DFT results

WC run on WC-type molybdenum mononitride finished: density of electronic states g(E) within roughly 0.2 eV on either side of the Fermi level = 0.547 states/eV per atom, average electron speed at the Fermi level = 6.267 10⁵ m/s
GGA-PBE run on PtTe (space group R-3m), Sb substituting for Te, 25% Sb finished: density of electronic states g(E) within roughly 0.4 eV on either side of the Fermi level = 0.489 states/eV per atom
PBE0@PBE run on MoWS4 (space group #8), ultrathin sheet, 1 layer finished: EA = 3.33 eV
SevenNet-l3i5 (machine-learned potential) run on AlInO3 (space group #74) finished: E_form = -2.20 eV per atom
rVV10 run on SnZrS4 (space group #10), ultrathin sheet, 3 layers (remark: doubtful: the gap is so narrow that the bands may be crossed or inverted) finished: calculated minimum direct energy gap = 0.752 eV
GGA-PBEsol run on zinc-blende aluminum arsenide, (1 1 0) surface, 10.0 Å film finished: EA = 4.67 eV; vs experiment: AlAs (F-43m): electron affinity 3.5 eV (approximate value)
GGA-PBEsol run on cubic boron phosphide, (1 1 0) surface, 19.2 Å film finished: ionization potential = 5.47 eV
HSE06@PBE run on InAlN2 (space group #123) finished: calculated band gap = 2.37 eV; vs experiment: Al0.5In0.5N (alloy, wurtzite, P63mc): optical gap 2.56 eV (film, sputtered on sapphire, degenerate n-type 10^20-10^21 cm-3, Burstein-Moss shifted)
GGA-PBE run on ScInO3 (space group #194), (10-10) surface, 6.0 Å film finished: ionization potential = 6.03 eV
PET-OMat-S (machine-learned potential) run on AgW4 (space group #69) (remark: without LO-TO splitting) finished: highest-frequency Γ mode without LO–TO splitting = 200 1/cm
GGA-PBEsol run on SnGe (space group P63mc) finished: bulk modulus B = 53 GPa
GGA-PBE run on tantalum (space group #229), (1 1 0) surface, 16.4 Å film finished: vacuum work function = 4.73 eV; vs experiment: work function 4.8 eV (bcc, single crystal, (110) face, thermionic emission)
GGA-PBEsol run on GeSi3O8 (space group #65), Ga_Si (site 2 of 2), 1 in 6 finished: energy of substitution = 4.43 eV
r²SCAN run on TlAgTiMg, (110) thin film, about 10 Å thick finished: vacuum work function = 4.15 eV
GGA-PBE run on In3P2As (space group #44), Si_As, 20% Si finished: calculated max. energy gap near EF = 0.220 eV, calculated HOMO-LUMO gap = 0.000 eV
PET-OMat-S (machine-learned potential) run on GaIn5P3As3 (space group #157) finished: Hill-averaged shear modulus GH = 29.15 GPa, VRH Young's modulus = 74.09 GPa, maximum phonon frequency at Γ (simulation cell) = 307.4 1/cm, alloy formation enthalpy from the P3m1 parent compounds In2PAs and Ga2PAs = 10.96 meV/atom, Poisson's ratio (Voigt–Reuss–Hill average) = 0.271, Vickers hardness (empirical model) = 4.402 GPa
GGA-PBEsol run on Pd2CaAs2 (space group #139), (1 0 0) surface, 4.3 Å film finished: vacuum work function = 4.19 eV
r²SCAN+D3(BJ) run on WMoS2Se2 (space group Cm) finished: electron effective mass m* = 0.57 m_e
r²SCAN+rVV10 run on Mo2WTa (space group #225), (1 1 0) surface, 6.7 Å film finished: vacuum work function = 4.80 eV
PBE+D3(BJ) run on Nb3MoS8 (space group R3m), sheet, 1 layer finished: mean nearest-neighbour distance = 2.439 Å, thickness d from the bottommost to the topmost atom = 3.167 Å, lattice parameter a = 6.558 Å
GGA-PBEsol run on BiScO2S (space group #63) finished: volume per atom = 15.8 Å³/atom
PET-OMat-S (machine-learned potential) run on GaHf (space group #187), (11-20) surface, 6.2 Å film finished: γ_surf = 1.18 J/m²
HSE06@PBE run on CdZnTe2 (space group I-42d), (110) surface, 4.5 Å film finished: ionization potential = 5.84 eV
r²SCAN run on Nb3CN2 (space group #38), (0 1 0) surface, 13.7 Å film finished: γ_surf = 3.23 J/m²
PW91 run on K3Cl2Br (space group #187), v_K^0 (next to 3 Br and 3 Cl), 24-atom cell, from the pure elements (remark: doubtful: it includes the strain energy of another functional's geometry) finished: E_f = 4.66 eV
GGA-PBEsol run on InGaNAs (space group R3m), neutral Ga interstitial, under -1% of biaxial strain in the (0001) plane (on the ordered crystal's own axes), 28-atom cell, from the pure elements (remark: doubtful: it includes the strain energy of another functional's geometry) finished: E_f = 2.30 eV
r²SCAN run on B20 SnRh finished: density of electronic states g(E) within roughly 0.2 eV on either side of the Fermi level = 0.264 states/eV per atom
GGA-PBE run on MnNiTi2O6 (space group R3), neutral Mn vacancy, 40-atom cell finished: avg. 1NN radial relaxation around the defect (+ outward, − inward) = 0.113 Å, maximum host-atom displacement = 0.227 Å
r²SCAN run on Pd4S (space group P-421c), (100) surface, 10.2 Å film finished: density of electronic states g(E) within roughly 0.2 eV on either side of the Fermi level = 0.787 states/eV per atom
PBE+D3(BJ) run on Ga2TeSe (space group #186), ultrathin sheet, 1 layer finished: hole conductivity effective mass (directional harmonic mean) = 0.191 m_e
PET-MAD-S 1.6 (machine-learned potential) run on Y3ThN4 (space group Pm-3m) finished: volume per atom = 15.4 Å³/atom
GGA-PBE run on CsCl-type AgSc, (1 1 0) surface, 14.4 Å film finished: vacuum work function = 3.61 eV